Computed values

single oxygen vacancy near the interface between (100)-oriented orthorhombic Hf<sub>0.5</sub>Zr<sub>0.5</sub>O<sub>2</sub> and the amorphous Al<sub>2</sub>O<sub>3</sub> beneath it, 2.1 Å into the orthorhombic Hf0.5Zr0.5O2 from interface 1, at a site bonded to 2 Hf + 1 Zr; HSE06 (remark: one site in one model; a metastable level; this method missed its lab check; includes rebonding); vertical transition level ε<sub>v</sub>(-2 → -1) above the orthorhombic Hf<sub>0.5</sub>Zr<sub>0.5</sub>O<sub>2</sub> valence band maximum 4.21 eV; structural relaxation energy after vertical charging, q = -2 to q = -1 0.94 eV; configuration-coordinate difference ΔQ between the -1 and -2 charge states 4.6 amu^½ Å